DFT results

Calculations on AlBP2(100) in Pmn2_1, No. 31 (8.6 Å thick film) with HISS (remark: doubtful: it includes the strain energy of another functional's geometry) yield a surface energy per unit area of 0.69 J/m².
Calculations on a neutral As vacancy defect (next to 3 Rh and 6 Zr) in ZrRhAs in P31m, No. 157 (27-atom supercell) with r2SCAN+rVV10 (remark: doubtful: the average over energy may be far from the value at the Fermi level itself, and can even change the other way) yield a density of electronic states g(E) within roughly 0.4 eV on either side of the Fermi level of 0.606 states/eV per atom.
With r2SCAN+rVV10, we obtain for Lu on the Mo site in 2H-molybdenum(IV) telluride (1-in-8 replacement) a calculated energy of the lowest unoccupied state relative to the highest occupied state of 0.000 eV.
Calculations on tetragonal YNbO4 in I41/a with DFT-HSE06 yield a strong optical absorption onset E_onset at 10 μm⁻¹ of 5.841 eV, a reflectivity R(λ = 589 nm) of 12.71 %, a refractive index at 589 nm of 2.108, an optical constant k at λ = 589 nm of 0.000, a refractive index at 193 nm of 2.962 and an optical constant k at λ = 193 nm of 0.822.
Calculations on Ti3CrMn4 in P4/mmm, No. 123 with DFT-r2SCAN (remark: doubtful) yield a magnetization M of 0.41 μ_B/atom.
Calculations on ordered Mg0.75Zn0.25Se0.125S0.625Te0.25 in Fmm2, No. 42 with PBEsol+D3(BJ) (remark: doubtful: it includes the strain energy of another functional's geometry) yield an energy of mixing ΔE_mix (reference states: Mg3ZnSe3Te and Mg3ZnS3Te, both in space group Pmm2) of 3.830 meV atom⁻¹.
With DFT-r2SCAN, we obtain for zirconium(IV) oxide (ZrO2) in P4_2/nmc, No. 137 a lattice constant a of 3.603 Å and a c lattice constant of 5.226 Å. Measurements on it find a = 5.11 Å (tetragonal, face-centred fluorite-type cell).
With DFT-HSE06, we obtain for Au3Ag(0001) in P6_3/mmc, No. 194 (4.8 Å thick film) (remark: doubtful: it includes the strain energy of another functional's geometry) a surface energy per unit area of 0.70 J/m².